Calculated properties

- Pt2Ag3 (space group No. 166): EAM (force field) shear modulus (Hill average) 49.19 GPa, Young's modulus (Hill average) 133.7 GPa, elastic constant C11 284.8 GPa, elastic constant C12 152.2 GPa, elastic constant C13 106.9 GPa, elastic constant C33 183.2 GPa
- SrCaHf2O6 (space group No. 44), neutral O self-interstitial (O_i), relative to the pure elements, supercell of 30 atoms: SevenNet-0 (machine-learned potential) formation energy 0.95 eV
- In4N2PSb (space group No. 38), Te replacing Sb (TeSb), substituted fraction x = 1/4: vdW-DF2 density of states within about 0.4 eV of the Fermi level 0.187 states/eV per atom
- Ruddlesden-Popper Ba2ZrO4 (space group No. 139), Ca replacing Zr (CaZr), substituted fraction x = 1/5: PBEsol+SOC net spin moment of the cell 1.982 μB, largest spin moment on one atom 0.269 μB, largest orbital moment on one atom, in size 0.005 μB
- AuPS2 (space group Pm), sheet, 3 layers: DFT (LDA) cleavage energy 0.27 J/m²
- PdSnS4 (space group No. 12), neutral S self-interstitial (S_i), relative to the pure elements, supercell of 36 atoms: DFT (LDA) (remark: doubtful: it includes the strain energy of another functional's geometry) formation energy 0.94 eV
- Ti8C3N2 (space group C2/m): DFT-r2SCAN density of states within about 0.4 eV of the Fermi level 0.462 states/eV per atom
- In9GaSnPb (space group Pmm2): DFT (LDA) (remark: doubtful: it includes the strain energy of another functional's geometry) energy of mixing from In9GaSn2 and In9GaPb2 in the Pmmm structure -0.372 meV/atom
- MgNb2C (space group No. 8): DFT-PBEsol (remark: doubtful: it relaxed to a cell whose proportions differ from the given one's by over 8%) volume 15.7 Å³ per atom
- Sr2Au2Sb (space group No. 71): DFT-HSE06 calculated band gap 0.00 eV
- CaAuAgIn (space group No. 216): PET-OMAD-S (machine-learned potential) volume 20.5 Å³ per atom
- Pd2Au3Sn2 (1 0 0) surface (space group No. 12), 4.6 Å thick film: DFT-HSE06 work function 4.34 eV
- MgYAu2Zn2 (11-20) surface (space group No. 164), 8.9 Å thick film: DFT-r2SCAN mean distance to the nearest neighbour 2.688 Å, distance between the film's outermost nuclei 6.919 Å, shortest distance between two atoms 2.545 Å
- Ru2CoCuAl2 (space group No. 123): DFT-r2SCAN calculated band gap 0.00 eV
- Pb7Se6Te (space group P-1), neutral Se vacancy (site 2 of 3), 28-atom cell, from the pure elements: DFT-HSE06 (remark: doubtful: it includes the strain energy of another functional's geometry) formation energy 2.40 eV
- MnFe4Co (11-20) surface (space group No. 156), 7.3 Å thick film: DFT-PBEsol (remark: doubtful) surface energy 3.38 J/m²
- Ti8Ta2C5 (space group No. 2): DFT-r2SCAN density of states within about 0.4 eV of the Fermi level 0.629 states/eV per atom
- HfSb (space group No. 198): DFT-PBEsol density of states within about 0.4 eV of the Fermi level 0.400 states/eV per atom, shear modulus (Hill average) 65.07 GPa, Young's modulus (Hill average) 165.6 GPa, elastic constant C11 240.7 GPa, elastic constant C12 61.65 GPa, elastic constant C44 52.44 GPa
- PdSn (space group No. 62): DFT-r2SCAN density of states within about 0.2 eV of the Fermi level 0.230 states/eV per atom
- Li2PdTeO6 (space group No. 146): AM05 calculated widest gap near the Fermi level 2.033 eV, calculated gap between filled and empty levels 2.033 eV
- Sr4PtAg (space group No. 123), Hg replacing Ag (HgAg), substituted fraction x = 1/4: PET-OMat-S (machine-learned potential) substitution energy -0.35 eV
- Pb7Se3Te4 (space group No. 8), Bi replacing Pb (BiPb) (site 2 of 7), substituted fraction x = 1/21: DFT-HSE06 calculated gap between filled and empty levels 0.000 eV
- Y2ScCu3 (1 0 1) surface (space group No. 123), 9.6 Å thick film: DFT-HSE06 work function 3.46 eV
- Ta5Co (1 0 0) surface (space group No. 12), 4.8 Å thick film: DFT-HSE06 calculated band gap 0.00 eV
- PtSTe (space group No. 12), neutral S on the Te site (STe), relative to the pure elements, supercell of 36 atoms: r2SCAN+rVV10 formation energy 0.02 eV
- YHfCu10 (space group No. 47), neutral Cu vacancy (VCu) (site 1 of 5), relative to the pure elements, supercell of 24 atoms: DFT (LDA) (remark: doubtful: it includes the strain energy of another functional's geometry) formation energy 1.63 eV
- In5Al2Sb7 (space group Cm), Hg substituting for Al (site 1 of 2), 1 in 6: DFT-PBEsol substitution energy 0.56 eV
- BeHg2Te3 (1 0 0) surface (space group No. 36), 13.1 Å thick film: DFT (LDA) ionization potential 5.22 eV
- Sc2Pd2Ge (1 0 0) surface (space group No. 15), 8.5 Å thick film: AM05 density of states within about 0.2 eV of the Fermi level 0.655 states/eV per atom
- Nb3Ir (space group Pm-3n), Ta substituting for Nb, 1 in 24: optB88-vdW density of states within about 0.4 eV of the Fermi level 0.771 states/eV per atom
- LaYAuSi3 (space group No. 69), Cu replacing Au (CuAu), substituted fraction x = 1/4: DFT-r2SCAN density of states within about 0.4 eV of the Fermi level 0.333 states/eV per atom
- La3Y2LuO9 (space group No. 156), neutral Y vacancy (VY) (site 1 of 2), 30-atom simulation cell: DFT-HSE06 (remark: doubtful: the run may have ended in a false, metastable or unconverged electronic or spin state) calculated widest gap near the Fermi level 1.429 eV, calculated gap between filled and empty levels 0.000 eV, largest spin moment on one atom 0.538 μB